Simulation summary

We ran r²SCAN on TmPdAl [Pnma] and found that its E_f is -0.95 eV/atom.
We ran r²SCAN on BaPd [Cmcm] and found that its E_f is -0.58 eV/atom.
We ran r²SCAN on TbCrB4 [Pbam] and found that its E_f is -0.70 eV/atom.
We ran r²SCAN on SmCuPb [P63/mmc] and found that its E_f is -0.49 eV/atom.